{"compound": "CuCaSeF", "space_group": "P4/nmm", "method": "r²SCAN shifted to the HSE06 gap", "long-wavelength refractive index": 2.37, "electronic dielectric constant": 5.61, "real part of the complex refractive index at 589 nm": 2.52, "long-wavelength birefringence": 0.102, "birefringence Δn at 589 nm": 0.159, "energy at which direct absorption first reaches 1 per micrometre [eV]": 2.57}
{"compound": "Mg-Au compound MgAu10", "space_group": "C2/m", "method": "r2SCAN", "⟨ε_2^inter⟩ (800–2500 nm)": 37}